Computed values

Crystal & Space group & Functional & Remark & Mixing enthalpy with respect to P4/mmm BaPbZr2O6 and P4/mmm BaCaZr2O6 [meV atom⁻¹] \\
\hline
Ba2CaPbZr4O12 & I4/mmm & LDA & doubtful: the cell and its end members may not have kept one structure & 0.917 \\